Computed values

formula & symmetry & measured & method & result \\
\hline
vacancy-ordered double perovskite potassium hexachlorotitanate & - & - & HSE & calculated minimum direct band gap 3.45 eV \\
Na2Fe2F7 & Imma & - & r²SCAN+U & calculated minimum direct band gap 2.18 eV \\
HgWO4 & I41/a & HgWO4 (monoclinic, C2/c): density = 9.212 g/cm³ & r²SCANh & calculated minimum direct band gap 3.41 eV; density ρ 9.58 g cm⁻³; decomposition energy ΔE$_d$ (compound minus competing phases) 53 meV per atom \\
Cd$_2$GeS$_4$ & I-4 & - & HSEsol & calculated minimum direct band gap 2.78 eV; density ρ 4.36 g cm⁻³; decomposition energy ΔE$_d$ (compound minus competing phases) 13 meV per atom \\
H$_3$PO$_2$Cl & P1 & - & r²SCAN+D4 & calculated minimum direct band gap 5.15 eV \\
CaBr$_2$ & C2/c & - & HSE & calculated minimum direct band gap 5.93 eV \\
CdI2-type FeBr$_2$ & - & - & HSE & calculated minimum direct band gap 3.58 eV \\
MoMnMg$_2$O$_6$ & R3 & - & r²SCAN & calculated minimum direct band gap 0.90 eV \\
COS & R3m & - & r²SCAN+D4 & calculated minimum direct band gap 5.27 eV \\
Re$_2$ZnO$_8$ & P-3m1 & - & HSE & calculated minimum direct band gap 5.65 eV \\
CoPS & Pca2$_1$ & - & HSE & calculated minimum direct band gap 2.55 eV \\
CaLuAgTe3 & R3m & - & r²SCAN & calculated minimum direct band gap 2.06 eV \\
CoBiO$_3$ & Pbcm & - & r²SCAN+U & calculated minimum direct band gap 1.43 eV \\
WKSbO$_6$ & Ima2 & - & HSE & calculated minimum direct band gap 4.67 eV \\
HfLuO$_3$F & P-1 & - & HSE & calculated minimum direct band gap 6.44 eV; density ρ 9.38 g cm⁻³; decomposition energy ΔE$_d$ (compound minus competing phases) 47 meV per atom \\
Be$_2$CaN$_2$ & I4/mcm & - & r²SCANh & calculated minimum direct band gap 3.73 eV; density ρ 2.74 g cm⁻³; decomposition energy ΔE$_d$ (compound minus competing phases) -95 meV per atom \\